Computed values

* CrFeCoPb (F-43m), on the lattice of CrFeCoGe: MGGAC magnetic moment 0.8 μB per atom
* HfS (I41md), on the lattice of TiS: BLYP (remark: without LO-TO splitting) ω_max(Γ) 403 cm^-1
* Cr4PtGaS8 (F-43m): r2SCAN electronic DOS in a window of about ±0.4 eV centered on the Fermi energy 0.396 states/eV per atom, spin polarization P close to the Fermi level 44.62 %, largest single-site spin moment (m_max) 2.862 μ_B
* Ti2AlN (P63/mmc, hexagonal): r2SCAN 300 K lattice-scattering resistivity in the basal plane 16.21 uOhm cm, ρ_ph(300 K) along c 24.34 uOhm cm, electron-phonon coupling constant λ 0.281, electronic MFP λ_e (T = 300 K) 8.131 nm; vs measured: resistivity = 34.3 μΩ cm (300 K, residual resistivity ratio 2.8), resistivity = 25 μΩ cm (ceramic)